Computed values

Task: estimate the HSE06 result for BaPdInSi2 (I4mm).
Answer: lowest optical-branch frequency at the BZ center (negative for an imaginary mode) 40.43 cm⁻¹

Task: estimate the PET-OMAD-S+D3(BJ) (machine-learned potential) result for ZrSnPtS6 (P3m1) (+2.25% shear, axes [1-100] and [0001]) (remark: doubtful: it relaxed to a cell whose proportions differ from the given one's by over 8%).
Answer: lowest optical-branch frequency at the BZ center (negative for an imaginary mode) 32.06 cm⁻¹

Q: What does PBEsol give for α-beryllium oxide (+5.4% shear, axes [11-20] and [0001])?
A: The lowest optical-branch frequency at the BZ center (negative for an imaginary mode) is 321.3 cm⁻¹, the Tr(κL)/3 at 300 K is 337.2 W/m-K, the lattice contribution to the thermal conductivity normal to the c axis at 300 K is 340.1 W/m-K, the c-axis component of the lattice thermal conductivity tensor at 300 K is 331.6 W/m-K and the direction-averaged lattice contribution to the thermal conductivity at 300 K with every element isotopically pure is 344.0 W/m-K.
Measurements on unstrained BeO (P63mc) find a thermal conductivity of 2.1 W/(cm K) (ceramic, 98% BeO) and a thermal conductivity of 2.5 W/(cm K), or 250 W/(m K) (approximate). Measurements on unstrained BeO (bromellite, P63mc) find a thermal conductivity of 370 W/(m K) (in the basal plane).

Q: What does HSE06 give for PtTiCu2 (Cmmm)?
A: The lowest optical-branch frequency at the BZ center (negative for an imaginary mode) is 103.9 cm⁻¹.

Q: What does r²SCAN give for CsHgBiBr3Cl3 (P1) (lattice fixed to that of RbHgBiBr3Cl3)?
A: The lowest optical-branch frequency at the BZ center (negative for an imaginary mode) is 15.57 cm⁻¹, the average ε∞ is 3.307 and the n∞ (orientational average) is 1.819.

Task: estimate the PET-OMAD-S (machine-learned potential) result for SrCa2Ga4 (Immm) ((001)-plane biaxial strain: +2.4%).
Answer: lowest optical-branch frequency at the BZ center (negative for an imaginary mode) 64.86 cm⁻¹

Q: What does r²SCAN give for BaCaAuP (F-43m)?
A: The lowest optical-branch frequency at the BZ center (negative for an imaginary mode) is 72.25 cm⁻¹, the Tr(κL)/3 at 300 K is 0.760 W/m-K and the direction-averaged lattice contribution to the thermal conductivity at 300 K with every element isotopically pure is 0.761 W/m-K.

Q: What does PET-OMat-S (machine-learned potential) give for Ir2Ag5 (C2/m)?
A: The lowest optical-branch frequency at the BZ center (negative for an imaginary mode) is 70.03 cm⁻¹.

Task: estimate the LDA result for Pb3SnSeTe3 (P4/mmm) ((001)-plane biaxial strain: +3%).
Answer: lowest optical-branch frequency at the BZ center (negative for an imaginary mode) -55.74 cm⁻¹

Task: estimate the HSE06 result for Y3GaAlN5 (I4mm).
Answer: lowest optical-branch frequency at the BZ center (negative for an imaginary mode) -285.3 cm⁻¹

Task: estimate the HSE06+D3 result for SeO2 (Pmc21) (+3% uniaxial strain along [010], other dimensions held).
Answer: lowest optical-branch frequency at the BZ center (negative for an imaginary mode) 33.18 cm⁻¹

Task: estimate the HSE06 result for CaMgZnAl (F-43m) (at 4.5 GPa).
Answer: lowest optical-branch frequency at the BZ center (negative for an imaginary mode) 133.3 cm⁻¹

Task: estimate the PBEsol result for Be3Zn3S5Se (P3m1) (under biaxial strain of +2% in the (0001) plane, other dimensions fixed).
Answer: lowest optical-branch frequency at the BZ center (negative for an imaginary mode) 46.53 cm⁻¹, average ε∞ 5.854, n∞ (orientational average) 2.419 and birefringence (ne − no) 0.013

Q: What does MACE-MPA-0+D3(BJ) (machine-learned potential) give for chalcopyrite CdSnAs2 (I-42d) (+1.6% biaxial strain in the (110) plane)?
A: The lowest optical-branch frequency at the BZ center (negative for an imaginary mode) is 27.06 cm⁻¹.

Q: What does PET-OMat-S (machine-learned potential) give for CrRu2Ga (Fm-3m) (lattice fixed to that of CrMn2Ga)?
A: The lowest optical-branch frequency at the BZ center (negative for an imaginary mode) is 232.7 cm⁻¹.

Task: estimate the LDA result for Ag2HgSnSTe3 (Cm).
Answer: lowest optical-branch frequency at the BZ center (negative for an imaginary mode) 24.45 cm⁻¹